First-principles data

1. oxygen vacancy with incorporated nitrogen near the interface of amorphous SiO₂ on amorphous InGaZnO₄, model 2, in the amorphous SiO₂, 1.8 Å away from interface 2: TASK (remark: one site in one model; shallow levels aren't counted) stable charge state at the a-InGaZnO₄ VBM 2 e, defect charge state with the Fermi level at the conduction band edge of amorphous InGaZnO₄ -1 e
2. missing O atom with N added, near the boundary of amorphous Al₂O₃ on amorphous InGaZnO₄, in the amorphous InGaZnO₄, 2.4 Å away from interface 1: hybrid DFT (HSE06) (remark: one site in one model; shallow levels aren't counted; a nearby site is lower; a lower state of another sort isn't counted; includes a wider rearrangement of the stack; its depth differs with its charge) stable charge state at the a-InGaZnO₄ VBM 3 e, defect charge state with the Fermi level at the conduction band edge of amorphous InGaZnO₄ -1 e